With r2SCAN+U, we obtain for Ba2MnCrO6 in Fm-3m a computed band gap E_g of 0.00 eV.
With r2SCAN+U, we obtain for sodium chromium technetium oxide (NaCrTc₂O₆) in R3, no. 146 a theoretical density of 5.60 g/cc.
With r2SCAN meta-GGA, we obtain for strontium manganese aluminum oxide (Sr₂MnAlO₅) in Ima2, no. 46 a computed minimum direct energy gap of 1.31 eV.
Calculations on lutetium iron oxide (Lu₃FeO₆) in Amm2, no. 38 with r2SCAN meta-GGA yield a volume of 12.2 Å³ per atom.
With r2SCAN meta-GGA, we obtain for intermetallic LiYScCu₂ in P4₂/mnm, no. 136 (no spin) an enthalpy of formation of -0.11 eV per atom.
Calculations on intermetallic NbNi₂Zn in Fm3̄m, no. 225 with r2SCAN meta-GGA yield an enthalpy of formation of -0.23 eV per atom.
Calculations on Mn₂NCl in P3̄m1, no. 164 with r2SCAN+U+rVV10 yield a theoretical density of 3.90 g/cc and a DOS at the Fermi level of 0.036 per eV per atom.
Calculations on TiRuAs in Pnma with r2SCAN, from the Fermi surface yield a ⟨ω_p⟩ of 2.60 eV.
Calculations on calcium platinum antimonide (CaPtSb) in Pnma, no. 62 with r2SCAN meta-GGA yield a volume of 22.3 Å³ per atom.
With r2SCAN meta-GGA, we obtain for intermetallic Mn₂PdBi₂ in P6₃mc, no. 186 a net magnetization of 1.66 μ_B/atom.
Calculations on bismuth hafnium tantalum oxide (BiHfTaO₆) in Pna2₁, no. 33 with r2SCAN meta-GGA yield a theoretical density of 9.29 g/cc, an energy above the lowest-energy combination of other phases of 33 meV per atom and a cohesive energy E_c of 6.59 eV per atom.
With r2SCAN meta-GGA, we obtain for LiBa2PuO6 in Fm-3m an energy liberated on incorporation of CO₂ of 1.62 eV per molecule and a CO₂ uptake by weight in the first reaction step of 8.5 %.
With RPBE, we obtain for Mg(OH)₂ in Fdd2, no. 43 (compare: structure) an E_g (RPBE) of 4.60 eV.
Calculations on La₂CrO₂I₄ in P2₁/m, no. 11 with r2SCAN+U yield a maximum local moment m_max of 3.77 Bohr magnetons, a saturation magnetic polarisation J_s of 0.00 T and a magnetic energy difference ΔE = E_other − E_FM (lowest-energy other order) of -4 meV per magnetic atom.
Calculations on yttrium aluminum tungsten oxide (YAlWO₆) in P312, no. 149 with r2SCAN meta-GGA yield a volume of 11.8 Å³ per atom.
Calculations on LuHgAsTe in P3m1, no. 156 with HSE06 hybrid DFT yield a computed minimum direct energy gap of 0.82 eV.
Calculations on Sr2La2CoW2O12 in R-3m with r2SCAN+U (remark: the magnetic order is undecided) yield a maximum local moment m_max of 2.59 Bohr magnetons, a saturation magnetic polarisation J_s of 0.14 T and a magnetic energy difference ΔE = E_other − E_FM (lowest-energy other order) of 0.0 meV per magnetic atom.
Calculations on SmBiPo in P4/nmm, no. 129 with r2SCAN+rVV10 yield a volume of 31.5 Å³ per atom.
Calculations on LaCu12Be in Fm-3c with r2SCAN+rVV10 yield a theoretical density of 8.30 g/cc, an energy above the lowest-energy combination of other phases of -12 meV per atom, a cohesive energy E_c of 4.22 eV per atom and a DOS at the Fermi level of 0.35 per eV per atom.
With HSE06 hybrid DFT, we obtain for TlSbTeSe in R3m, no. 160 a computed minimum direct energy gap of 0.30 eV.
Calculations on ilmenite-type NaMnCl₃ with r2SCAN+U yield a theoretical density of 2.62 g/cc and an energy above the lowest-energy combination of other phases of 5 meV per atom. In the lab, it shows a density of 2.62 g/cm³ (ilmenite type, 293 K, immersion in toluene).
Calculations on cesium chromium oxide (Cs₂CrO₄) in P3̄m1, no. 164 with r2SCAN meta-GGA yield a theoretical density of 4.08 g/cc and a cohesive energy E_c of 4.45 eV per atom. Experimentally, Cs2CrO4 (orthorhombic, Pnma) has a density of 4.237 g/cm³ (298 K).
With r2SCAN+U, we obtain for tetragonal spinel MnV₂O₄ in I4₁/a, no. 88 a theoretical density of 4.72 g/cc and an energy above the lowest-energy combination of other phases of -64 meV per atom. In the lab, MnV2O4 (cubic spinel, Fd-3m) shows a density of 4.76 g/cm³ (pycnometry).
With r2SCAN+D4, we obtain for Te₁₈Cl₂ in C2, no. 5 a computed minimum direct energy gap of 0.85 eV.
With r2SCAN+rVV10, we obtain for C₃N₃Br₃ in C2/c, no. 15 a net magnetization of 0.00 μ_B/atom.
With r2SCAN+U, we obtain for chromium ruthenium fluoride (CrRuF₇) in P2₁/m, no. 11 a computed band gap E_g of 0.98 eV.
Calculations on intermetallic Cs₃TlSn₄ in Cmcm, no. 63 with DFT (PBE) yield an enthalpy of formation of -0.25 eV per atom.
Calculations on Li₇AsF₄ in P4/mmm, no. 123 with HSE06 hybrid DFT yield a computed minimum direct energy gap of 2.94 eV.
Calculations on lithium gold selenide (Li₃AuSe₂) in Ibam, no. 72 with HSE06 hybrid DFT yield a computed minimum direct energy gap of 3.04 eV.
With r2SCAN meta-GGA, we obtain for LaTh₂O₄N in Imm2, no. 44 a net magnetization of 0.00 μ_B/atom.
Calculations on cesium chromium selenide (Cs₂Cr₂Se₃) in P2₁/m, no. 11 with DFT (PBE) yield an enthalpy of formation of -0.70 eV per atom.
With r2SCAN meta-GGA, we obtain for intermetallic ScPt₂Cu in Fm3̄m, no. 225 a net magnetization of 0.00 μ_B/atom.